DFT results

Within HSE06, C_O-H complex near the a-Al2O3/a-InGaZn4O7 interface (6.6 Å into the amorphous InGaZn4O7 from interface 1) (remark: one site in one model; a nearby site is lower; a lower state of another sort isn't counted; includes a wider rearrangement of the stack; an unsure charge correction; the passivant doesn't stay bonded at the defect; its depth differs with its charge; not checked against measurements) is found to have a H binding energy relative to interstitial H 6.9 Å into a-InGaZn4O7, positive if bound, E_F at the VBM of a-InGaZn4O7 of -0.43 eV and a H binding energy relative to interstitial H 6.9 Å into a-InGaZn4O7, positive if bound, E_F at midgap of a-InGaZn4O7 of -0.43 eV.